DFT results

| Crystal | Space group | Theory | Result |
|---|---|---|---|
| VC10N2H8F3 | I222 | r²SCAN+rVV10 | energy offset ΔE to the next same-spin valence band 0.37 eV |
| CrBa2O4 | P21/m | r²SCAN+U | energy offset ΔE to the next same-spin valence band 0.15 eV |
| ScCoH3 | Cmcm | r2SCAN | energy offset ΔE to the next same-spin valence band 0.09 eV |
| ordered K0.5Na0.5CeS2 | Imma | r²SCAN+rVV10 | energy offset ΔE to the next same-spin valence band 0.00 eV; magnitude of the VBM offset between spin channels 2.21 eV |
| MnZnF4 | Cc | r²SCAN+U | energy offset ΔE to the next same-spin valence band 0.38 eV |
| WMnSr2O6 | P21/c | r²SCAN+U | energy offset ΔE to the next same-spin valence band 0.00 eV |
| EuS2C2N2 | C2/c | r2SCAN | energy offset ΔE to the next same-spin valence band 0.00 eV; magnitude of the VBM offset between spin channels 2.99 eV |
| V2RaO5 | Pmmn | r²SCAN+U | energy offset ΔE to the next same-spin valence band 0.00 eV |